First-principles data

formula, space group, case, theory, remark, surface formation energy [J/m^2], experiment
zinc selenide (110) surface, -, slab thickness = 13.9 Å, GGA-PBEsol, -, 0.42, "surface energy 0.6 J/m² ((110) face, fracture energy, fracture experiments)"
CuMn4 (10-11) surface, #166, slab thickness = 6.4 Å, r²SCAN, doubtful: it includes the strain energy of another functional's geometry, 3.11, -